Computed values

gaseous SiH3O⁻, singlet, anion of: siloxy radical by ωB97X-D3(BJ) -> Hirshfeld partial charge on the SiH3 unit -0.34 e, q_Hirshfeld(O) -0.66 e